Simulation summary

## monoclinic Bi2Sb2S2Te3Se (Cm)
r²SCAN+D3(BJ) results
energy of formation: -0.3 eV/atom

## tetragonal Li2Be2PAs (P4mm)
DFT-r2SCAN results
energy of formation: -0.6 eV/atom